Within HSE06 + SOC, a GaSb/In0.125Ga0.875Sb heterostructure on AlAs0.375Sb0.625(001) is found to have an electron barrier from the first layer into the second of -0.110 eV, a hole barrier from the first layer into the second of -0.0485 eV, a calculated first layer's gap of 0.690 eV and a calculated second layer's gap of 0.531 eV.

Within r²SCAN+rVV10 with HSE06 band edges, CuAl2(211)/ScAl3N4(010) [wurtzite (11-20)] (remark: this method failed a lab check: a barrier's change between two metals on one substrate) is found to have an electron barrier of 2.04 eV and a hole barrier of 3.00 eV.

GaAs(111)B covered by TlSbTe2(0001) was studied in r²SCAN+rVV10 with HSE06 band edges, where its valence offset (film less substrate) equals -0.290 eV and its conduction offset (film less substrate) equals -1.49 eV.

Within r²SCAN+rVV10 with HSE06 band edges, Bi2Te3 monolayer/Cu(100) (remark: this method failed a lab check: a barrier's change between two contacts, against spectra) is found to have a hole barrier of 1.43 eV.

Within r²SCAN+rVV10, Bi2Se3O10(11-1) with a LiPb(10-11) overlayer (remark: this method failed a lab check: work of separation) is found to have a work of separation of 1.74 J/m².

Within r²SCAN+rVV10 with HSE06 band edges, Ag2ZnSnS4(001) covered by YI3(0001) is found to have a valence offset (film less substrate) of -1.64 eV and a conduction offset (film less substrate) of 0.414 eV.

P-3m1 SnSe2(0001) on P63mc ZnO(0001)A was studied in r²SCAN+rVV10 with HSE06 band edges, where its valence offset (film less substrate) equals -0.0727 eV and its conduction offset (film less substrate) equals -1.33 eV.

Within r²SCAN+rVV10, CaCd2As2(10-11) with a ScSi(111) overlayer is found to have a shortest distance across of 2.59 Å and an interface dipole of 0.621 eV.

Within r²SCAN+rVV10, Ba2ZrS4(001) with a Nb3Sn(100) overlayer is found to have a shortest distance across of 2.37 Å and an interface dipole of 1.33 eV.

NaPd4Zn8 (I4/mmm) was studied in r2SCAN meta-GGA, where its mass that the first step takes up as Mg equals 12.2 %.

Within r²SCAN+rVV10 with HSE06 band edges, PrMg(100)/SrTiO3(100) (remark: this method failed a lab check: a barrier's change between two metals on one substrate; 4f levels left out) is found to have an electron barrier of 0.173 eV and a hole barrier of 3.16 eV.

SnO2(100) with a SnSe(010) (Cmcm) overlayer was studied in r²SCAN+rVV10, where its work of separation equals 0.384 J/m², its shortest distance across equals 2.53 Å and its interface dipole equals -1.31 eV.

F-43m InSb(110) on Fm-3m NaCl(100) was studied in r²SCAN+rVV10 with HSE06 band edges, where its valence offset (film less substrate) equals 2.98 eV and its conduction offset (film less substrate) equals -3.62 eV.

HfPdSn(110) with a LaYO3(001) overlayer was studied in r²SCAN+rVV10, where its work of separation equals 2.59 J/m², its shortest distance across equals 1.97 Å and its interface dipole equals -2.88 eV.

R-3m MgB9N(0001) on Fm-3m Li2O(111) was studied in r²SCAN+rVV10 with HSE06 band edges, where its valence offset (film less substrate) equals 1.68 eV and its conduction offset (film less substrate) equals -2.64 eV.

Within r2SCAN meta-GGA, the CdAlBiTe (10-14) surface (R3m) is found to have a surface energy of 0.48 J/m2.

Y2SiO5(10-1) covered by HgCdTe2(001) [zincblende (100)] was studied in r²SCAN+rVV10 with HSE06 band edges, where its valence offset (film less substrate) equals 2.54 eV and its conduction offset (film less substrate) equals -3.59 eV.

La2TiO5(010) with a NaHoS2(10-14) overlayer was studied in r²SCAN+rVV10, where its work of separation equals 0.800 J/m², its shortest distance across equals 2.21 Å and its interface dipole equals 1.69 eV.

monoclinic HfO2(10-1) with a SrTl(110) overlayer was studied in r²SCAN+rVV10, where its shortest distance across equals 2.30 Å and its interface dipole equals -0.159 eV.

Within r²SCAN+rVV10, V2AlC(0001) with a Li(110) overlayer is found to have a work of separation of 2.12 J/m², a shortest distance across of 2.66 Å and a contact potential of -1.67 eV.

Within HSE06 + SOC, an InP/In0.5625Al0.1875Ga0.25As heterostructure on InP(001) is found to have an electron barrier from the first layer into the second of -0.151 eV, a hole barrier from the first layer into the second of -0.351 eV, a calculated first layer's gap of 1.38 eV and a calculated second layer's gap of 0.882 eV.

Within r²SCAN+rVV10 with HSE06 band edges, a vertical WSe2/WSSe heterostructure of monolayers (remark: this method failed a lab check: barrier for holes) is found to have a hole barrier from the lower sheet into the upper of 0.0115 eV.

a vertical InOBr/WTeSe heterostructure of monolayers was studied in r²SCAN+rVV10 with HSE06 band edges (remark: this method failed a lab check: barrier for holes), where its hole barrier from the lower sheet into the upper equals 2.49 eV.

Within r²SCAN+rVV10, PtSe2(0001) with a LaRh2(111) overlayer is found to have a work of separation of 1.59 J/m², a shortest distance across of 2.29 Å and a contact potential of -1.97 eV.

Within r²SCAN+rVV10, a vertical SnO/GaGeTe heterostructure of monolayers is found to have a binding energy of 10.8 meV/Å², a spacing of 3.98 Å and an interface dipole of 0.0186 eV.

Within r²SCAN+rVV10, TiO2(110) (P42/mnm) with an YInO3(10-10) overlayer is found to have a work of separation of 1.43 J/m², a shortest distance across of 1.77 Å and an interface dipole of -1.64 eV.

Within r²SCAN+rVV10, BaAgP(10-10) with a BaO(100) overlayer is found to have a work of separation of 0.585 J/m², a shortest distance across of 2.27 Å and an interface dipole of -1.54 eV.

Within r²SCAN+rVV10, Fm-3m CaF2(110) on P4/nmm SnO(001) is found to have a work of separation of 0.292 J/m², a shortest distance across of 3.37 Å and an interface dipole of 0.104 eV.

Within r2SCAN meta-GGA, ZrNb3C4 (Pm-3m) is found to have a bulk modulus of 290 GPa.

a vertical ZrS3/GaSe heterostructure of monolayers was studied in HSE06 with r²SCAN's spin-orbit shift, where its calculated lower sheet's gap equals 2.98 eV and its calculated upper sheet's gap equals 2.01 eV.

Sr4As2O(001) covered by GaP(100) was studied in r²SCAN+rVV10 with HSE06 band edges, where its valence offset (film less substrate) equals -0.553 eV and its conduction offset (film less substrate) equals -0.0880 eV.

Fm-3m TmN(100) on P213 RuGe(100) was studied in r²SCAN+rVV10, where its work of separation equals 2.37 J/m², its shortest distance across equals 2.11 Å and its interface dipole equals -1.45 eV.